DFT results

When an O atom (bonded to 1 In, 1 Ga and 2 Zn; 3.48 Å from the defect) at interstitial H (charge -1; as a hydroxyl; nearest metals Ga at 2.3 Å, Zn at 2.6 Å, Ga at 2.6 Å, In at 2.8 Å and Zn at 2.9 Å) in amorphous In-Ga-Zn oxide (In:Ga:Zn = 1:4:1) is calculated with r2SCAN (remark: such values missed their lab check; a learned potential made the glass; metals trap two of the electrons, and in HSE06 such forms are almost never as stable as charge +1; includes a lasting rearrangement of the glass), the ¹⁷O quadrupole coupling constant (C_Q) is 1.98 MHz and the ηQ is 0.80.